## CaP (space group P-62m)
DFT (r2SCAN) results
lowest optical phonon at the zone centre (negative if imaginary): 147.8 cm⁻¹
mean lattice thermal conductivity at 300 K: 8.391 W/(m K)
lattice thermal conductivity across the c axis at 300 K: 8.318 W/(m K)
lattice thermal conductivity along the c axis at 300 K: 8.535 W/(m K)
mean lattice thermal conductivity at 300 K with a single isotope of each element: 8.553 W/(m K)

## La2InSi (space group Fm-3m)
DFT (LDA) results
density of states within about 0.2 eV of the Fermi level: 0.888 states/eV per atom
mean Fermi velocity: 3.997 10⁵ m/s